First-principles data

* Tb8CoGa3 [No. 186]: DFT-r2SCAN (remark: 4f levels left out; 4f moments left out) linear pressure coefficient of Eg -14.9 meV/GPa, theoretical derivative of the band gap with respect to ln V 0.82 eV, theoretical rate of change of the minimum vertical gap with the natural logarithm of volume 0.83 eV, volume dependence of the magnetic moment, ∂ln m/∂ln V 9.50, hydrostatic bulk modulus 55.5 GPa
* CaRhF6 [No. 149]: DFT-r2SCAN linear pressure coefficient of Eg -4.8 meV/GPa, theoretical derivative of the band gap with respect to ln V 0.21 eV, theoretical rate of change of the minimum vertical gap with the natural logarithm of volume 0.23 eV, volume dependence of the magnetic moment, ∂ln m/∂ln V 0.04, hydrostatic bulk modulus 44.6 GPa
* 2H-BaMnO3 [P63/mmc]: r2SCAN+U linear pressure coefficient of Eg 14.6 meV/GPa, theoretical derivative of the band gap with respect to ln V -1.34 eV, theoretical rate of change of the minimum vertical gap with the natural logarithm of volume -1.34 eV, volume dependence of the magnetic moment, ∂ln m/∂ln V 0.30, hydrostatic bulk modulus 91.8 GPa
* KAsO3 (potassium metaarsenate) [No. 19]: DFT-r2SCAN linear pressure coefficient of Eg 37.7 meV/GPa, theoretical derivative of the band gap with respect to ln V -0.84 eV, theoretical rate of change of the minimum vertical gap with the natural logarithm of volume -1.07 eV, hydrostatic bulk modulus 22.2 GPa